First-principles data

With PBEsol ΔSCF on r2SCAN+rVV10 geometries, we obtain for a C atom (bonded to 3 H and N; one of 6 alike) of intact adsorbed HfCp(NMe2)3 on amorphous HfO2 with 6.7 OH per nm² (coverage 0.84 per nm²) (remark: not checked against measurements; one small patch, and a learned potential made the glass; at best metastable, as a reacted form is lower; a bond of the surface opens) a core-level C 1s binding-energy shift (relative to C bonded to 3 H and N in gaseous HfCp(NMe2)3) of -0.59 eV.
With PBEsol ΔSCF on r2SCAN+rVV10 geometries, we obtain for a C atom (in C5H5Mg; bonded to H, 2 C and Mg; one of 5 alike) of the adsorbed product of the step O-H* + MgCp2 → O-Mg(C5H5)* + CpH on hydroxylated anatase TiO₂(001) surface (4.7 terminal OH/nm²) (surface coverage 0.78 nm⁻²) (remark: not checked against measurements; the real surface's full reconstruction is left out; the product may have lower forms) a core-level C 1s binding-energy shift (relative to C bonded to H, 2 C and Mg in gaseous MgCp2) of -1.29 eV.